Computed values

At the r2SCAN level, silver barium fluoride (AgBaF4) (No. 36) shows a magnetic moment of 0.00 μB/atom. According to r2SCAN, intermetallic Sc5Ga13 (No. 65) has a magnetic moment of 0.00 μB/atom.